Calculated properties

tetragonal PdAu (I4_1/amd)
functional: r²SCAN
magnetization M: 0.00 μ_B/atom

rhombohedral KSb5O12 (R3m)
functional: r²SCAN
magnetization M: 0.00 μ_B/atom

CuCoAuSe3 (P2/m)
functional: r²SCAN+rVV10
magnetization M: 0.00 μ_B/atom

triclinic Ni9Ge (P-1)
functional: r²SCAN
magnetization M: 0.51 μ_B/atom

YRhZnSi (I41/amd)
functional: r²SCAN
magnetization M: 0.00 μ_B/atom

orthorhombic TlGeSe3 (Pbca)
functional: r²SCAN
magnetization M: 0.00 μ_B/atom

Ba4CuO4 (Cmc21)
functional: r²SCAN
magnetization M: 0.00 μ_B/atom

hexagonal MgW2CoP4 (P-6m2)
functional: r²SCAN+rVV10
magnetization M: 0.00 μ_B/atom

trigonal Fe4Ga2O9 (P-3c1)
functional: r²SCAN
magnetization M: 0.00 μ_B/atom

tetragonal CrNb5O6 (I4/mmm)
functional: r²SCAN
magnetization M: 0.00 μ_B/atom

tetragonal CuCdO2 (I4_1/a)
functional: r²SCAN+U
remark: the magnetic order is undecided
magnetization M: 0.00 μ_B/atom

BeB4C2N2 (Pnma)
functional: r²SCAN
magnetization M: 0.00 μ_B/atom

monoclinic Mg3(BO3)(CO3)(OH) (P2_1)
functional: HSE
magnetization M: 0.00 μ_B/atom

tetragonal magnesium dicarbide (MgC2) (P4_2/mnm)
functional: r²SCAN+rVV10
magnetization M: 0.00 μ_B/atom

rhombohedral ScZrS2 (R-3m)
functional: r²SCAN+rVV10
magnetization M: 0.00 μ_B/atom

Cu2NbO4F (P21/c)
functional: r²SCAN
remark: the magnetic order is undecided
magnetization M: 0.12 μ_B/atom